We ran HSE06 on the Cd_Ga–Cd_Ga pair in gallium nitride (GaN) (charge -1, spin 1/2, about Cs symmetry, nucleus: Ga with 4 N at 1.92 to 1.96 Å, 5.04 Å from the atom with the most spin, mean of 2 alike) and found that its ⁶⁹Ga nuclear quadrupole coupling eQV_zz/h is -6.71 MHz, its EFG asymmetry parameter η is 0.58, its N↑ − N↓ in the atom's Voronoi cell is 0.001 electrons and its d contribution to the site's PAW-sphere spin magnetisation is 0.001 electrons. When an Os_Ga center in β-Ga2O3 in C2/m (charge +1, spin 1, on the Ga site with 6 O at a mean 2.00 Å, about Cs symmetry, nucleus: Ga with 4 O at 1.82 to 1.90 Å, 3.36 Å from the atom with the most spin) is calculated with HSE06, the ⁶⁹Ga nuclear quadrupole coupling eQV_zz/h is 21.9 MHz, the EFG asymmetry parameter η is 0.08, the N↑ − N↓ in the atom's Voronoi cell is 0.006 electrons, the integrated s spin density inside the atomic PAW sphere is 0.002 electrons, the p-orbital spin population in the atom's PAW sphere is 0.004 electrons and the d contribution to the site's PAW-sphere spin magnetisation is 0.001 electrons.